Calculated properties

- ordered Mg$_{0.2}$Zn$_{0.8}$S (P3m1), aluminum substituting for magnesium, 1a position with (x, y, z) = (0, 0, 0.2): HSE trap level E$_t$ − E$_v$ (1+/0) 3.40 eV, trap depth E$_c$ − E$_t$ (1+/0) 0.05 eV